1. Sc3AsS3 (Cm): r²SCAN median energy of optical excitations 4.863 eV
2. cubic antiperovskite Ca3GeO (Pm-3m), +1% biaxial strain in the (001) plane: HSE (remark: doubtful) median energy of optical excitations 3.518 eV
3. strontium calcium chloride (Sr$_2$CaCl$_6$) (C2/m): r²SCAN median energy of optical excitations 9.879 eV
4. Ag1 Al1 Cl6 Fr1 K1 (F$\bar{4}$3m): GGA-PBEsol median energy of optical excitations 9.007 eV, polycrystalline Poisson's ratio ν (Hill average) 0.347, longitudinal wave velocity of the polycrystalline aggregate 3.527 km/s, S-wave velocity of the polycrystalline material 1.706 km/s, Debye temperature from elastic constants 194.3 K
5. indium tungsten nitride (InWN$_3$) (Pmc2$_1$), +3% biaxial strain in the (001) plane: GGA-PBEsol median energy of optical excitations 3.494 eV, ΔE vs. the undeformed cell 11.46 meV per atom
6. cadmium mercury sulfide (Cd$_3$HgS$_4$) (R3m), +2% biaxial strain in the (11-20) plane: GGA-PBEsol median energy of optical excitations 4.232 eV, ΔE vs. the undeformed cell 5.162 meV per atom, average of the two in-plane principal stresses (tension taken as positive) 1.787 GPa
7. cubic perovskite cesium cadmium fluoride: r²SCAN median energy of optical excitations 13.73 eV
8. c-boron nitride, +1.2% shear strain between [110] and [001]: HSE06+BSE median energy of optical excitations 11.39 eV
9. Ge1 Pd1 S1 (Pca2$_1$), -0.75% biaxial strain in the (010) plane: GGA-PBEsol median energy of optical excitations 2.283 eV, ΔE vs. the undeformed cell 1.758 meV per atom, average of the two in-plane principal stresses (tension taken as positive) -2.138 GPa
10. HfZrSi2C4 (P3m1), +4.5% biaxial strain in the (0001) plane, other dimensions held: GGA-PBEsol median energy of optical excitations 3.718 eV, ΔE vs. the undeformed cell 57.84 meV per atom, average of the two in-plane principal stresses (tension taken as positive) 14.41 GPa
11. Ag5 F4 I1 (I4/m), on the lattice of Ag5F4Br: r²SCAN median energy of optical excitations 5.416 eV
12. O8 S2 Sn1 (C2/m): r²SCAN+rVV10 median energy of optical excitations 11.85 eV